DFT results

At the r2SCAN level, AlCLi [No. 216] shows an electronic contribution to the dielectric constant from r2SCAN of 6.68.

According to r2SCAN, STa₄Zr [No. 129] has a magnetization M of 0.0 μB/atom.

According to r2SCAN+rVV10, BrCl₂In [No. 136] has an electron band mass of 0.43 m0.

According to r2SCAN, against HSE06's band edges, hydrogen at an interstitial site in Cu₃La₃Sb₄ [No. 220] has a H⁺ interstitial formation energy at the valence band edge of 0.99 eV.

According to r2SCAN, AlZn [No. 129] has a mean atomic volume of 15 Å³/atom.

At the HSE06 level, CuOSY [No. 129] shows a heat of formation of -2.2 eV atom⁻¹.

At the r2SCAN level, Li₃S₈SbZn₄ [No. 81] shows a K0 of 49 GPa.

At the r2SCAN+rVV10 level, AgBaS₃Y [No. 63] shows a heat of formation of -1.9 eV atom⁻¹.

According to r2SCAN, BaGdO₃ [No. 167] has a volumetric mass density of 6.80 g/cm^3, a ΔE vs. competing phases of 122 meV atom⁻¹, an E_coh of 5.86 eV atom⁻¹ and an electronic density of states at the Fermi level N(EF) of 0.28 per eV per atom.

According to r2SCAN+rVV10, CuHfKTe₃ [No. 63] has a G-modulus of 20 GPa and a Young modulus of 49 GPa.

According to r2SCAN, Ge₂HfO₆ [No. 162] has a mean atomic volume of 10 Å³/atom.

At the r2SCAN+rVV10 level, a neutral vacant tellurium site in BiKSTe [No. 216] (Te-rich) shows an E_form of 1.9 eV.